## rhombohedral RuMgP₂ (R3m, No. 160)
DFT-LDA results
remark: doubtful: it includes the strain energy of another functional's geometry
ΔHf: -0.1 eV/atom

## trigonal SnNbS₃Se (P3m1, No. 156)
r2SCAN+rVV10 results
remark: doubtful: it includes the strain energy of another functional's geometry
ΔHf: -0.8 eV/atom